## aqueous-phase conversion of [WOF4(OH)]⁻ to [WO2F4]²⁻ with release of H⁺
PBE0-D3(BJ)/SMD//B3LYP-D4 with no outer waters and a literature proton hydration energy results
remark: the same calculation in ωB97M-V/SMD missed its lab check; the method's mean absolute error on like measurements is 4.1 log units
negative base-10 logarithm of the acid dissociation constant at 25 °C: 4.0

## ligand exchange [Ca(H2O)9]²⁺ + H3SiO4⁻ ⇄ [Ca(H3SiO4)(H2O)6]⁺ + 3 H2O in aqueous medium, ligand, in any protonation state: silicate
ωB97M-V/SMD//B3LYP-D4 with no outer waters results
remark: this method missed its lab check; the method's mean absolute error on like measurements is 8.1 log units
log10 K_assoc at T = 25 °C: 8.9
standard Gibbs energy of reaction (ΔrG°) at 25 °C: -50.7 kJ/mol

## perovskite SrHfO3 with 1 Mg and 2 Nb both substituting for Hf per 8 formula units, stress-free P-1 structure, most stable ordering found, pseudocubic frame with a ≤ b ≤ c
GGA-PBEsol results
remark: not checked against measurements
a-axis lattice constant: 4.036 Å
lattice constant b: 4.038 Å
unit-cell edge length c: 4.046 Å
unit-cell volume per formula unit (V/Z): 65.93 Å³
average cation–anion–cation bond angle between linked octahedra: 158.5 degrees
maximum deviation of the cell angles from 90°: 0.3 degrees

## HfZrO4 (space group P21), interstitial P, an ordered alloy, in the growth that favours it most, with chemical potentials relative to the elements of 0 eV for P
r²SCAN with HSE06 band edges results
remark: a lower state may be missing; not checked against measurements
formation energy for EF in the middle of the band gap: 4.27 eV